According to OFR2, Ir6TeS3 (R3) (remark: doubtful: it includes the strain energy of another functional's geometry) has an Ir3Te2–Ir3S2 mixing energy (R32 endmembers as reference) of 25.61 meV atom⁻¹.